Computed values

When AuGaTe2 (Ibam) is calculated with r2SCAN+rVV10, the net spin moment is 0.00 μB/atom. When Ba2Mn4GeP3 (P4mm) is calculated with r2SCAN meta-GGA, the net spin moment is 0.00 μB/atom. We ran r2SCAN meta-GGA on monoclinic Pd3PtPb2Bi2 (Cm, no. 8) and found that its net spin moment is 0.00 μB/atom. When triclinic TlC4Cl (P1, no. 1) is calculated with r2SCAN+rVV10, the net spin moment is 0.00 μB/atom.